amorphous InGaZnO4 (cooled at 3 K/ps), O atom (bonded to 2 Ga and 2 Zn; 2.34 Å from the defect) at an O vacancy (charge 0; the missing O was bonded to 1 Ga and 2 Zn; nearest metals Ga at 1.4 Å, Zn at 1.8 Å, Zn at 1.9 Å, Ga at 2.9 Å and Ga at 3.0 Å) / HSE06 on r2SCAN geometries (remark: such values missed their lab check; a learned potential made the glass; the sign means little, as η is near 1) / quadrupole coupling C_Q of ¹⁷O: 3.38 MHz
amorphous InZnO_x (In/Zn = 1/1), O atom (bonded to 2 In and 1 Zn; 3.97 Å from the defect) at an O vacancy holding one H (charge +1; as H on metal; the missing O was bonded to 1 In and 3 Zn; nearest metals Zn at 1.7 Å, In at 2.2 Å, Zn at 2.4 Å, Zn at 2.5 Å and In at 3.3 Å) / HSE06 on r2SCAN geometries (remark: such values missed their lab check; a learned potential made the glass; the sign means little, as η is near 1) / quadrupole coupling C_Q of ¹⁷O: 3.91 MHz
amorphous In-Ga-Zn oxide (In:Ga:Zn = 5:1:3), O atom (bonded to 2 In and 1 Ga; to 3 In and 1 Ga without the defect; 3.63 Å from the defect) at interstitial H (charge -1; as a hydroxyl; nearest metals Zn at 2.6 Å, In at 2.8 Å, In at 2.9 Å, In at 3.1 Å and In at 3.1 Å) / HSE06 on r2SCAN geometries (remark: such values missed their lab check; a learned potential made the glass; metals trap two of the electrons, and in HSE06 such forms are almost never as stable as charge +1; includes a lasting rearrangement of the glass) / quadrupole coupling C_Q of ¹⁷O: -4.84 MHz
amorphous In-Ga-Zn oxide (In:Ga:Zn = 2:1:1), O atom (bonded to 2 In and 1 Ga; 3.11 Å from the defect) at interstitial H (charge +1; as a hydroxyl; nearest metals In at 2.5 Å, Ga at 2.7 Å, In at 2.7 Å, In at 2.8 Å and In at 3.1 Å) / r2SCAN meta-GGA (remark: such values missed their lab check; a learned potential made the glass) / quadrupole coupling C_Q of ¹⁷O: 4.29 MHz / field-gradient asymmetry η: 0.41
In-Ga-Zn oxide (amorphous, 1:3:6 metal atomic ratio), O atom (bonded to 2 Ga and 2 Zn; 3.70 Å from the defect) at interstitial H (charge -1; as a hydroxyl; nearest metals Zn at 2.4 Å, Ga at 2.4 Å, Zn at 2.6 Å, Ga at 2.9 Å and Zn at 3.2 Å) / HSE06 on r2SCAN geometries (remark: such values missed their lab check; a learned potential made the glass; it may ionize in a larger cell; metals trap two of the electrons, and in HSE06 such forms are almost never as stable as charge +1; the sign means little, as η is near 1) / quadrupole coupling C_Q of ¹⁷O: -2.62 MHz
amorphous InGaO_x (In/Ga = 1/1), O atom (bonded to 4 In at 2.08 to 2.23 Å), defect-free, quenched sample 1 / r2SCAN meta-GGA (remark: such values missed their lab check; a learned potential made the glass) / quadrupole coupling C_Q of ¹⁷O: 1.36 MHz / field-gradient asymmetry η: 0.87
In-Ga-Zn oxide (amorphous, 2:2:1 metal atomic ratio), O atom (bonded to 2 In, 1 Ga and 1 Zn; 3.70 Å from the defect) at interstitial H (charge +1; as a hydroxyl; nearest metals Zn at 2.3 Å, Zn at 2.5 Å, In at 2.7 Å, Ga at 2.9 Å and Ga at 3.0 Å) / LAK on r2SCAN geometries (remark: such values missed their lab check; a learned potential made the glass; includes a lasting rearrangement of the glass) / quadrupole coupling C_Q of ¹⁷O: -1.43 MHz
In-Ga-Zn oxide (amorphous, 1:3:2 metal atomic ratio), O atom (bonded to 2 Ga and 1 Zn at 1.87 to 1.96 Å), defect-free, quenched sample 2 / r2SCAN meta-GGA (remark: such values missed their lab check; a learned potential made the glass) / quadrupole coupling C_Q of ¹⁷O: 5.40 MHz / field-gradient asymmetry η: 0.66